r2SCAN+rVV10 predicts that Pb3Li2Br8 [C2/m] has an energy separation between the two highest valence bands of 0.07 eV.